Within RPBE at r2SCAN's lattice, the P_Si-N_O associate in zircon-type HfSiO4 (q = 0, point group Cs) is found to have a N–P bond length at the defect of 1.559 Å.